First-principles data

- Hf(OEt)4 adsorbed on amorphous SiO2 with 4.1 OH per nm², coverage 0.34 per nm², intact: HSE06-D3//r2SCAN+rVV10 (remark: the same calculation in r2SCAN+rVV10 missed its lab check; one small patch, and a learned potential made the glass; counts from the monomer, though the vapour can be largely dimers; the surface is metastable, as it has a lower form; at best metastable, as a reacted form is lower in r2SCAN+rVV10) energy of adsorption, negative when adsorption is favorable -1.50 eV
- atomic H adsorbed on diamond(111), with one H on each top C atom, coverage 1.14 per nm²: ωB97M-V//r2SCAN+rVV10 (remark: not checked against measurements) energy of adsorption, negative when adsorption is favorable 0.10 eV, adsorption energy referenced to half a gas-phase H$_2$ molecule 2.45 eV